Computed values

We ran r²SCAN on Zr3Os4Al (space group R-3m) (remark: with spin-orbit coupling) and found that its energy relative to competing phases is 35 meV per atom.

We ran r²SCAN on TiAl5 (space group P2/m) and found that its energy relative to competing phases is 73 meV per atom and its density of states at the Fermi energy is 0.42 per eV per atom.

When rhombohedral BaSbO<sub>3</sub> (space group R-3, No. 148) is calculated with r²SCAN, the energy relative to competing phases is 69 meV per atom.

We ran rev-vdW-DF2 on cubic (SF<sub>3</sub>)(BF<sub>4</sub>) (trifluorosulfonium tetrafluoroborate) (space group P2<sub>1</sub>3, No. 198) and found that its energy relative to competing phases is 25 meV per atom.

We ran r²SCAN on orthorhombic Tb<sub>2</sub>Ni<sub>6</sub>ZnAl<sub>8</sub>Si (space group Cmmm, No. 65) and found that its energy relative to competing phases is 64 meV per atom and its density of states at the Fermi energy is 0.31 per eV per atom.

We ran r²SCAN on monoclinic CaDyTiNbO<sub>4</sub>N<sub>2</sub> (space group Pc, No. 7) and found that its energy relative to competing phases is 40 meV per atom.

When ScOBr (space group Pnma) is calculated with r2SCAN+rVV10, the energy relative to competing phases is 80 meV per atom.

We ran r2SCAN+rVV10 on monoclinic Sr<sub>3</sub>SnI<sub>2</sub> (space group C2/m, No. 12) and found that its energy relative to competing phases is 22 meV per atom.

When Tl2Mg3Te4 (space group Ibam) is calculated with r2SCAN+rVV10 (remark: with spin-orbit coupling), the energy relative to competing phases is 67 meV per atom.

We ran r²SCAN on Ac2Ti2O7 (space group Cmc21) and found that its energy relative to competing phases is -23 meV per atom.

We ran HSE06+D3 on rhombohedral In<sub>2</sub>Al<sub>3</sub>BiSb<sub>4</sub> (space group R3m, No. 160) and found that its energy relative to competing phases is 42 meV per atom.

We ran r2SCAN+rVV10 on orthorhombic Cs<sub>2</sub>NiTe<sub>2</sub> (space group Pbam, No. 55) and found that its energy relative to competing phases is 32 meV per atom.

We ran r2SCAN+U on Cu2Ta4O11 (space group C2/c) and found that its energy relative to competing phases is 24 meV per atom.

We ran r2SCAN+U on Ti3WO8 (space group P2/m) and found that its energy relative to competing phases is 11 meV per atom.

We ran r2SCAN+U on rhombohedral PbBiCrTiO<sub>6</sub> (space group R3, No. 146) (remark: with spin-orbit coupling) and found that its energy relative to competing phases is 47 meV per atom.

When monoclinic TlCu<sub>2</sub>TaTe<sub>4</sub> (space group C2, No. 5) is calculated with r2SCAN+rVV10, the energy relative to competing phases is 34 meV per atom.